Calculations on Zn substituting for Si (5-fold site) in Ba2Au4AgSi3 (space group C222) (1 in 9) with PET-OMAD-S (machine-learned potential) yield a ΔE_sub of -0.03 eV.